Computed values

MgZn5S3Te3 (space group P3m1), neutral Zn vacancy (site 2 of 5), 36-atom cell, from the pure elements | r²SCAN+D4 | energy of formation 2.23 eV
titanium tin platinum selenide TiSn2PtSe8 (space group P1), neutral Sn vacancy (site 2 of 2), 24-atom cell, from the pure elements | vdW-DF2 (remark: doubtful: it includes the strain energy of another functional's geometry) | energy of formation 1.31 eV
lead cadmium tin selenide Pb4Cd3SnSe8 (space group Pm), neutral Sn-on-Pb antisite defect (site 1 of 4), 32-atom cell, from the pure elements | LDA (remark: doubtful: it includes the strain energy of another functional's geometry) | energy of formation 0.31 eV
GaAlBN3 (space group Cc), neutral Al vacancy, 36-atom cell, from the pure elements | PBEsol | energy of formation 8.06 eV